{"compound": "MgHg2Te3", "space_group": "Cm", "system": "I substituting for Te (next to 2 Hg and 2 Mg), 1 in 18", "method": "AM05", "remark": "doubtful: it includes the strain energy of another functional's geometry", "substitution energy [eV]": 0.35}
{"compound": "(10-11)-oriented Pd4Rh surface", "space_group": "R-3m, No. 166", "system": "9.4 Å slab", "method": "rev-vdW-DF2", "density of states within about 0.2 eV of the Fermi level [states/eV per atom]": 2.014}
{"compound": "AsNaS2", "space_group": "Cc, No. 9", "system": "neutral Na-site vacancy (VNa), cell size N_atoms = 32", "method": "DFT-PBEsol", "remark": "doubtful: the moment doesn't fit the electron count, so bands are partly filled on this k-mesh", "net spin moment of the cell [μB]": 0.819, "largest spin moment on one atom [μB]": 0.083}
{"compound": "Nb4Ta3Zr", "space_group": "P4/mmm, No. 123", "system": "neutral Ta-site vacancy (VTa) (site 2 of 3), 32-atom supercell, referenced to the pure elements", "method": "DFT-PBEsol", "remark": "doubtful", "formation energy [eV]": 2.75}